{"compound": "Na2HfCl2Br4", "space_group": "C2/m", "system": "on the lattice of In2HfCl2Br4", "method": "HSE06", "calculated direct gap E_g,dir [eV]": 4.426}
{"compound": "AlP", "space_group": "#136", "experimental value": "AlP (phase not stated): smallest direct gap 3.62 eV (77 K)", "method": "TASK", "calculated direct gap E_g,dir [eV]": 2.928}
{"compound": "KScSSe", "space_group": "P3m1", "method": "DD-RSH-CAM", "calculated direct gap E_g,dir [eV]": 3.502}
{"compound": "LaAuOSe", "space_group": "#129", "method": "HSE06", "calculated direct gap E_g,dir [eV]": 1.320, "harmonic average of the effective mass of holes over crystal directions [m0]": 0.475}